Calculated properties

Calculations on Sb2Se2Te [R-3m, rhombohedral] (ε_biax = +1% in the (0001) plane) with PBE+D3 yield an E_strain of 1.637 meV atom⁻¹ and a half-trace of the in-plane stress tensor (compression negative) of 0.750 GPa.